With DFT (r2SCAN), we obtain for Ga_{Si} in La2Ni2GeSi (P4mm, no. 99) (sublattice concentration 1/4) a ΔE_sub of 0.4 eV. Calculations on the (100) surface of BaPd2Sn2 (P4/nmm) (4.7 Å film) with DFT (r2SCAN) yield a workfunction of 3.6 eV. Calculations on Bi substituting for Cu in infinite-layer SrCuO2 (P4/mmm) (1 in 8) with hybrid DFT (HSE06) (remark: doubtful: it includes the strain energy of another functional's geometry) yield a ΔE_sub of 0.1 eV. Calculations on F substituting for O in Ti3Cu3O (Fd-3m) (1 in 4) with hybrid DFT (HSE06) yield a ΔE_sub of 2.5 eV. With MACE-MPA-0 (machine-learned potential), we obtain for Pb_{Ag} in rubidium potassium silver telluride RbKAg2Te2 (P-3m1, no. 164) (sublattice concentration 1/8) a ΔE_sub of 0.7 eV. Calculations on neutral H_{i} in titanium hafnium niobium carbide TiHf2NbC4 (P2/m, no. 10) (vs. pure elements, 32 atoms/cell) with DFT-PBEsol yield a defect formation enthalpy ΔHf of 1.1 eV. Calculations on the (101) surface of Pt2Ag3 intermetallic (I4/mmm, no. 139) (11.0 Å thick) with mBEEF yield a D(E) averaged from about 0.2 eV below to about 0.2 eV above EF of 0.477 states/eV per atom. Calculations on Pb_{In} in ScZrIn intermetallic (P63/mmc, no. 194) (sublattice concentration 1/12) with DFT (r2SCAN) yield a ΔE_sub of -0.1 eV. With DFT-PBEsol, we obtain for Ag_{Al} in MoSi2-type Au2Al (sublattice concentration 1/9) a D(E) averaged from about 0.4 eV below to about 0.4 eV above EF of 0.250 states/eV per atom. Calculations on neutral Vac_{Co} in strontium rhodium cobalt silicide SrRhCoSi2 (I-4m2, no. 119) (25-atom supercell) with DFT-PBEsol yield a D(E) averaged from about 0.4 eV below to about 0.4 eV above EF of 0.452 states/eV per atom. With hybrid DFT (HSE06), we obtain for a neutral Mn vacancy in Ta2Mn3Ge (R-3m) (24-atom cell, from the pure elements) (remark: doubtful: it includes the strain energy of another functional's geometry) a defect formation enthalpy ΔHf of 0.8 eV. With optB88-vdW, we obtain for the silver bismuth fluoride Ag2BiF8 (C2/m, no. 12) (remark: doubtful: it includes the strain energy of another functional's geometry) a ΔHf of -1.7 eV per atom. Calculations on the (100) surface of Sr3GeO (Pnma) (10.6 Å film) with r²SCAN+D3(BJ)-ATM yield a γ_surf of 0.7 J/m^2. Calculations on GaAl2P3 (P31m) with r²SCAN+D3(BJ)-ATM yield a calculated minimum direct band gap of 2.409 eV. With hybrid DFT (HSE06), we obtain for Sc_{Ba} in tetragonal barium peroxide (x_Sc = 8.33%) a calculated maximum gap around the Fermi energy of 2.509 eV, a calculated occupied-unoccupied gap of 2.509 eV, a total spin moment per cell of 1 μ_B and a maximum spin magnetic moment on a single atom of 0.688 μ_B. With hybrid DFT (HSE06), we obtain for the lanthanum platinum arsenide LaPtAs (P-6m2, no. 187) a D(E) averaged from about 0.4 eV below to about 0.4 eV above EF of 0.237 states/eV per atom. Calculations on a free-standing 2D crystal of TaMoSe3Te (Cm, no. 8) (1-layer) with MS-B86bl yield an E_vac − E_CBM of 5.0 eV. Calculations on P_{S} (site 1 of 3) in platinum tantalum sulfide PtTa2S6 (C2/m, no. 12) (sublattice concentration 1/18) with PET-OMAD-S (machine-learned potential) (remark: doubtful: it includes the strain energy of another functional's geometry) yield a ΔE_sub of 1.6 eV. With DFT-PBEsol, we obtain for the (110) surface of KCaClBr2 (Cmcm) (12.1 Å film) a γ_surf of 0.3 J/m^2. With DFT-PBEsol, we obtain for Ba3SrZn3F14 (P31m) an average electron effective mass of 0.57 m_0. With GLLB-SC, we obtain for CdGaAsS (R3m, no. 160) a hole effective mass (harmonic mean over directions) of 0.141 m_0. With DFT-PBEsol, we obtain for the (11-20) surface of Ru2Ni2Cu3 intermetallic (R3m, no. 160) (6.4 Å thick) a net magnetic moment μ of 0.1 μ_B/atom. Calculations on the (11-20) surface of FePt2Ni2 intermetallic (R3m, no. 160) (8.0 Å thick) with optB88-vdW yield a net magnetic moment μ of 1.0 μ_B/atom. Calculations on the (010) surface of GaAl2P2Sb (Cm, no. 8) (8.0 Å thick) with DFT-PBEsol yield a γ_surf of 0.7 J/m^2. Calculations on neutral Vac_{Al} in Y3Au2Al intermetallic (P4/mmm, no. 123) (vs. pure elements, 24 atoms/cell) with DFT-PBEsol yield a defect formation enthalpy ΔHf of 1.5 eV. Calculations on Pd5Al6 (C2/m) with DFT (r2SCAN) yield a cell volume per atom of 15 Å^3/atom. With MVS, we obtain for the (110) surface of Ca5RhPd4 (P4/mmm) (7.4 Å film) (remark: doubtful) a D(E) averaged from about 0.2 eV below to about 0.2 eV above EF of 0.370 states/eV per atom. Calculations on the (001) surface of chromium tetraphosphide (C2/c, no. 15) (5.3 Å thick) with hybrid DFT (HSE06) yield a D(E) averaged from about 0.2 eV below to about 0.2 eV above EF of 0.224 states/eV per atom. With PET-OMat-S (machine-learned potential), we obtain for As_{S} (next to 4 Mg) in Mg3Cd3S2Se4 (P3m1, no. 156) (sublattice concentration 1/8) a ΔE_sub of 2.7 eV. With N12, we obtain for neutral Sb_{In} (4-fold site) in AgIn4SbSe8 (R3m, no. 160) (28-atom supercell) a D(E) averaged from about 0.4 eV below to about 0.4 eV above EF of 0.082 states/eV per atom. Calculations on TaIrCu2Ni2 intermetallic (Imm2, no. 44) with MS-PBEl yield a D(E) averaged from about 0.4 eV below to about 0.4 eV above EF of 0.725 states/eV per atom and an alloy formation enthalpy from the F-43m parent compounds TaIrCu4 and TaIrNi4 of 23.17 meV atom⁻¹. Calculations on the (10-11) surface of TiCo6Si6 (P6/mmm) (3.6 Å film) with DFT-PBEsol yield a γ_surf of 2.3 J/m^2.